A surface Cu atom (bonded to 9 Cu, and to In of the adsorbate; level with the adsorbate-free surface's top heavy atom; one of 3 alike) beside the adsorbed product of the step InMe3 → InMe2* + Me* on bare Cu(111) (coverage 1.14 per nm²) was studied in PBEsol ΔSCF on r2SCAN+rVV10 geometries (remark: its lab check passed, but had no case like this; the product may have lower forms), where its Cu 2p3/2 binding energy (referenced to the Fermi level, calibrated to one measured line) equals 932.74 eV and its Cu 2p3/2 core-level shift with respect to the substrate line equals -0.07 eV.
A surface Cu atom (bonded to O, and to S of the adsorbate; 0.6 Å below the adsorbate-free surface's top heavy atom) beside intact adsorbed EtSH on bare (111) face of Cu2O (θ = 0.81 nm⁻²) was studied in r2SCAN ΔSCF on r2SCAN+rVV10 geometries (remark: its lab check passed, but had no case like this; another termination may be more stable; the surface is metastable, as it has a lower form; its calibration, in a metal, may not carry over; less sure for a transition metal in a compound), where its Cu 2p3/2 binding energy (referenced to the vacuum level of the adsorbate-free surface, calibrated to one measured line) equals 938.21 eV.